Computed values

| crystal | symmetry | functional | result |
|---|---|---|---|
| Ca2Cu | C2/m | r2SCAN meta-GGA | Ca-3d N(E_F) per eV per Ca atom 0.58; Cu-3d N(E_F) per eV per Cu atom 0.049 |
| Tm2Pd2In | P4/mbm | r2SCAN meta-GGA | Tm-5d N(E_F) per eV per Tm atom 0.55; Pd-4d N(E_F) per eV per Pd atom 0.11; In-5s N(E_F) per eV per In atom 0.034; In-5p N(E_F) per eV per In atom 0.56 |
| Hf2Ni3Al | P6_3/mmc | r2SCAN meta-GGA | Hf-5d N(E_F) per eV per Hf atom 1.11; Ni-3d N(E_F) per eV per Ni atom 0.56; Al-3p N(E_F) per eV per Al atom 0.31 |
| Y7AuSe5 | Cmcm | r2SCAN+rVV10 | Y-4d N(E_F) per eV per Y atom 0.80; Au-5d N(E_F) per eV per Au atom 0.10; Se-4p N(E_F) per eV per Se atom 0.079 |